First-principles data

## BP1−xAsx (x = 0.631) (space group F-43m, cubic), random mixed crystal
DFT (r2SCAN) results
average B–P bond length: 1.98 Å
average B–As bond length: 2.06 Å

## ZnO (space group P63mc), S migration by the vacancy mechanism, wurtzite, on O's site, paired with a vacancy of O, charge 0
hybrid DFT (HSE06) results
remark: In r2SCAN, at the highest saddle, a mostly filled level lies 0.18 eV above the host's conduction edge, so with that method's gap the defect may not hold this charge there
migration barrier within the (0 0 1) plane: 2.92 eV
highest transition-state energy among solute hops: 2.39 eV

## AgCuCdSiTe4 (space group I-4), Pm on Cd's site
r2SCAN+rVV10 with HSE06 band edges results
remark: 4f levels left out
ε(1+/0) − E_v: 1.11 eV
E_c − ε(1+/0): 0.05 eV

## In6WO12 (0001) (space group R-3, rhombohedral), 3 O termination above 3 O and 3 In
DFT (r2SCAN) results
E_surf: 0.78 J m⁻²

## BaCuV2O7 (1 0 0) (space group Pnma, orthorhombic), O termination above O and V, from the bulk band edges
DFT (r2SCAN) results
ionization potential (IP): 8.31 eV

## witherite (BaCO3) (space group Pnma), O vacancy, site 8d at 0.08 0.04 0.82
r2SCAN with HSE06 band edges results
ZPL energy for electron capture by the +1 charge state: 3.75 eV
Franck–Condon shift for electron capture at charge +1: 1.62 eV
mean phonon energy ħω for electron capture at q = +1: 103 meV
classical activation energy for non-radiative electron capture by a centre of charge +1: 0.70 eV
E_em (radiative e⁻ capture, initial charge +1): 2.13 eV
spectral width of the emission at T = 300 K (e⁻ capture, initial q = +1): 0.98 eV

## perovskite-type CeRh3B (1 1 1), CeRh3 termination above B
DFT (r2SCAN) results
vacuum work function: 4.01 eV

## α-quartz SiO2 (space group P3221), As on Si's site
r2SCAN with HSE06 band edges results
zero-phonon energy for hole capture at a centre of charge 0: 4.21 eV
d_FC (hole capture, initial charge state 0): 2.44 eV
average vibrational quantum for hole capture by a center of charge 0: 62 meV
lower bound on the electron–phonon coupling strength (Huang–Rhys S) for hole capture at defect charge 0: 39.1
ΔE_b (classical, nonradiative hole capture, q = 0): 0.32 eV
PL peak position for radiative hole capture by the 0 charge state: 1.77 eV

## CaNb2O4 (1 1 0) (space group Pbcm, orthorhombic), 2 Nb termination above 4 O and Ca
DFT (r2SCAN) results
calculated surface band gap: 0.00 eV

## RhAsS (space group Pca21), (001) surface, ending in As over Rh
DFT (r2SCAN) results
vacuum work function: 5.13 eV

## CaNi (space group R-3m, rhombohedral)
r2SCAN+rVV10 results
formation enthalpy: -0.08 eV/atom

## AlPO4-31 (space group R-3), (02-21) surface, ending in half a plane of O over O, half a plane of O and O, from the bulk band edges
DFT (r2SCAN) results
ionization potential (IP): 9.49 eV